Computed values

ωB97M-V/SMD//B3LYP-D4 with no outer waters gives [Sn(H$_2$PO$_4$)$_2$(H$_2$O)](aq) (distorted trigonal pyramidal, singlet, ligand bound by 2 phosphoryl O, protonated at phosphoryl O ×4; ligand, in any protonation state: phosphate) a lowest Wiberg bond order from tin to the ligand's P-bound O of 0.47, a max. Wiberg bond order Sn···O (ligand phosphoryl) of 0.48 and a Wiberg bond index between tin and the aqua ligand of 0.34.